First-principles data

1. Al2O3(1-102) (α phase), fluorinated, with 8.2/nm² terminal and 8.2/nm² bridging F, Cl atom (in Cl3Hf; bonded to Hf; one of 3 alike) of reacted HfCl4 (split into Cl3Hf (on F) and Cl (on Al)), surface concentration Γ = 0.82 nm⁻²: PBEsol ΔSCF on r²SCAN+rVV10 geometries (remark: not checked against measurements; the surface is metastable, as it has a lower form; other products may be lower) chemical shift ΔEb of the chlorine 2p3/2 binding energy relative to chlorine bonded to hafnium in HfCl4 vapour 1.23 eV
2. fluorine-terminated m-HfO2(001) with a bridging F density of 7.6 nm⁻², Cl atom (bonded to Zr; one of 2 alike) of intact adsorbed ZrCl4, surface concentration Γ = 0.95 nm⁻²: PBEsol ΔSCF on r²SCAN+rVV10 geometries (remark: not checked against measurements; one of several forms of this termination; the surface is metastable, as it has a lower form) chemical shift ΔEb of the chlorine 2p3/2 binding energy relative to chlorine bonded to zirconium in ZrCl4 vapour -1.75 eV
3. bare anatase TiO2(101), Cl atom (bonded to Si; one of 5 alike) of intact adsorbed Si2Cl6, coverage 0.86 per nm²: HSE06 ΔSCF on r²SCAN+rVV10 geometries (remark: not checked against measurements; at best metastable, as a reacted form is lower) chemical shift ΔEb of the chlorine 2p3/2 binding energy relative to chlorine bonded to silicon in Si2Cl6 vapour -0.56 eV
4. pristine (010) facet of Pnma NiSi (smallest lattice constant b), Cl atom (bonded to W, and to Ni of the surface; one of 2 alike) of intact adsorbed WCl5, surface concentration Γ = 0.89 nm⁻²: r²SCAN ΔSCF on r²SCAN+rVV10 geometries (remark: not checked against measurements; the thin slab distorts; the surface is metastable, as it has a lower form; at best metastable, as a reacted form is lower) ΔBE(Cl 2p3/2) vs. Cl bonded to H in HCl(g) (adsorbate-free surface work function Φ added) -4.50 eV, Cl 2p3/2 BE shift, initial-state part (adsorbate-free surface WF added, reference: Cl bonded to H in gas-phase HCl) -0.15 eV, Cl 2p3/2 BE shift due to final-state effects, referenced to Cl bound to H in HCl vapor (WF of the adsorbate-free surface added to the BE) -4.35 eV
5. adsorbate-free W(110), Cl atom (in Cl2Ti; bonded to Ti, and to W of the surface; one of 2 alike) of the adsorbed product of the step TiCl3* → TiCl2* + Cl* (earlier: TiCl4 dissociates at its bond to Cl), surface concentration Γ = 0.88 nm⁻²: PBEsol ΔSCF on r²SCAN+rVV10 geometries (remark: not checked against measurements; the product may have lower forms) ΔBE(Cl 2p3/2) vs. Cl bonded to Ti in TiCl4(g) (adsorbate-free surface work function Φ added) -2.15 eV
6. α-cristobalite SiO2(101) with 4.9 Q³ silanols/nm², Cl atom (bonded to Nb; Cl-Nb 2.26 Å) of intact adsorbed NbCl5, surface concentration Γ = 0.61 nm⁻²: r²SCAN ΔSCF on r²SCAN+rVV10 geometries (remark: not checked against measurements) ΔBE Cl 2p3/2 vs. gaseous NbCl5 reference averaged over 5 Cl atoms bonded to Nb -0.54 eV, Cl 2p3/2 CLS, initial-state component, relative to Cl bonded to Nb in NbCl5(g), 5-atom mean 0.14 eV, screening-induced part of the Cl 2p3/2 core-level shift relative to the average of 5 Cl atoms bonded to Nb in free NbCl5 molecules -0.68 eV
7. adsorbate-free Ir(111), Cl atom (bonded to Ir of the surface; one of 4 alike) of intact adsorbed SnCl4, surface concentration Γ = 0.98 nm⁻²: r²SCAN ΔSCF on r²SCAN+rVV10 geometries (remark: not checked against measurements; partly dissociated, with a bond stretched by over 18%; at best metastable, as a reacted form is lower) ΔBE(Cl 2p3/2) vs. Cl bonded to Sn in SnCl4(g) (adsorbate-free surface work function Φ added) -3.25 eV, Cl 2p3/2 BE shift, initial-state part (adsorbate-free surface WF added, reference: Cl bonded to Sn in gas-phase SnCl4) -0.32 eV, Cl 2p3/2 BE shift due to final-state effects, referenced to Cl bound to Sn in SnCl4 vapor (WF of the adsorbate-free surface added to the BE) -2.93 eV
8. β-Ga2O3 (010) surface without adsorbates, Cl atom (in Cl3Ti; bonded to Ti, and to Ga of the surface; one of 2 alike) of the adsorbed product of the step TiCl4 → TiCl3* + Cl*, surface concentration Γ = 0.73 nm⁻²: HSE06 ΔSCF on r²SCAN+rVV10 geometries (remark: not checked against measurements; the surface is metastable, as it has a lower form; the product may have lower forms) chemical shift ΔEb of the chlorine 2p3/2 binding energy relative to chlorine bonded to titanium in TiCl4 vapour -0.84 eV
9. adsorbate-free Ta(110), Cl atom (bonded to 3 Ta of the surface) of reacted SiMe3Cl (split into C3H9Si (on Ta) and Cl (on Ta)), surface concentration Γ = 0.81 nm⁻²: RPBE ΔSCF on r²SCAN+rVV10 geometries (remark: not checked against measurements; other products may be lower) core-level Cl 2p3/2 binding-energy shift (relative to Cl bonded to Si in gaseous SiMe3Cl, after adding the adsorbate-free surface's work function) -0.79 eV
10. adsorbate-free Pt(111), Cl atom (in Cl2Si; bonded to Si; one of 2 alike) of reacted SiH2Cl2 (split into Cl2Si (on Pt) and 2 × H (on Pt)), surface concentration Γ = 0.94 nm⁻²: r²SCAN ΔSCF on r²SCAN+rVV10 geometries (remark: not checked against measurements; other products may be lower) ΔBE(Cl 2p3/2) vs. Cl bonded to Si in SiH2Cl2(g) (adsorbate-free surface work function Φ added) -1.94 eV, Cl 2p3/2 BE shift, initial-state part (adsorbate-free surface WF added, reference: Cl bonded to Si in gas-phase SiH2Cl2) 0.61 eV, Cl 2p3/2 BE shift due to final-state effects, referenced to Cl bound to Si in SiH2Cl2 vapor (WF of the adsorbate-free surface added to the BE) -2.55 eV
11. bare Pd(111), Cl atom (in Cl3Si; bonded to Si, and to Pd of the surface) of reacted SiHCl3 (split into Cl3Si (on Pd) and H (on Pd)), coverage 0.95 per nm²: PBEsol ΔSCF on r²SCAN+rVV10 geometries (remark: not checked against measurements; other products may be lower) ΔBE(Cl 2p3/2) vs. Cl bonded to Si in SiHCl3(g) (adsorbate-free surface work function Φ added) -2.97 eV
12. hydroxylated wurtzite ZnO(0001) (5.6 bridging OH/nm²), Cl atom (bonded to 2 F, and to O of the surface) of intact adsorbed ClF3, surface concentration Γ = 0.92 nm⁻²: HSE06 ΔSCF on r²SCAN+rVV10 geometries (remark: not checked against measurements; the slab has an unscreened polarization field; partly dissociated, with a bond stretched by over 18%; at best metastable, as a reacted form is lower; a bond of the surface opens; less sure, as electrons probably drifted into a level that the hole pulls down) chlorine 2p3/2 core-electron binding energy shift (ΔCEBE) from Cl bonded to 3 F in gaseous ClF3 -5.88 eV